vdW-DF-C09 predicts that Sn₂Ga₂In₃ (C2/m, monoclinic) has a calculated band gap of 0.00 eV.

DFT-r2SCAN gives a lithium-for-magnesium substitution in Zn₂Au₄LaMg (R3̄m, rhombohedral) (1/4 substitution) a density of states within about 0.4 eV of the Fermi level of 0.398 states/eV per atom.

MS1 predicts that the LaLi₂NaP₂(101̄0) surface (P3̄m1, trigonal) (11.1 Å thick film) has an ionization energy of 4.02 eV.

HISS gives a 2D sheet of MnC₂O₆ (R3̄, rhombohedral) (thickness of 4 layers) an electron affinity of 5.89 eV.

DFT-PBEsol predicts that SrBa₂Br₆ (P31m, trigonal) has a calculated widest gap near the Fermi level of 3.487 eV and a calculated gap between filled and empty levels of 3.487 eV.

rVV10 gives a bismuth-for-selenium substitution (site 3 of 4) in Sn₄NbS₆Se₄ (P3m1, trigonal) (1/12 substitution) (remark: doubtful: the cells may differ in a second way, such as a distortion that only some of them made, so their differences needn't come from the stated change) a density of states within about 0.4 eV of the Fermi level of 0.253 states/eV per atom.

LAK predicts that the (11-20) surface of MgCdSe2 (R-3m) (7.9 Å film) has an ionization energy of 5.37 eV.

SevenNet-0 (machine-learned potential) gives Zn₆RhY₂ (P3̄m1, trigonal) a shear modulus (Hill average) of 9.69 GPa, a Young's modulus (Hill average) of 27.97 GPa, an elastic constant C11 of 95.52 GPa, an elastic constant C12 of 73.79 GPa, an elastic constant C13 of 78.38 GPa and an elastic constant C33 of 85.84 GPa.

evGW0@PBEsol predicts that Ti₄SrBa₅O₁₄ (Amm2, orthorhombic) has a calculated band gap of 4.20 eV.

r²SCAN+SOC predicts that the In₃Zn₂(100) surface (P4/mbm, tetragonal) (3.6 Å thick film) (remark: doubtful) has a density of states within about 0.2 eV of the Fermi level of 0.652 states/eV per atom.

MS-PBEl gives GaZnIrTi (F4̄3m, cubic) a calculated smallest direct gap of 0.574 eV.

PBEsol+DMFT predicts that the (100) face of CoSi (cobalt monosilicide) (Pnma, orthorhombic) (7.9 Å thick film) has a largest lasting moment of a d shell in the paramagnet of 0.474 μB, a largest instantaneous moment of a d shell of 1.441 μB and a mass enhancement of the quasiparticles of 1.774.

DFT-r2SCAN gives W₂Ir₂ZrHf (Imm2, orthorhombic) (remark: doubtful: the cell and its end members may not have kept one structure) an energy of mixing from HfZrW4 and HfZrIr4 in the F-43m structure of -71.65 meV/atom.

DFT-HSE06 gives Zr₃HfLi₂N₆ (Cm, monoclinic) a calculated band gap of 2.79 eV.

optB88-vdW gives a bismuth-for-palladium substitution in NiPdGe (P4/nmm, tetragonal) (1/8 substitution) (remark: doubtful: it includes the strain energy of another functional's geometry) a substitution energy of 3.33 eV.

DFT-PBEsol predicts that the SnNiRhLaSb(100) surface (P4/nmm, tetragonal) (8.8 Å thick film) (remark: doubtful) has a density of states within about 0.2 eV of the Fermi level of 0.586 states/eV per atom.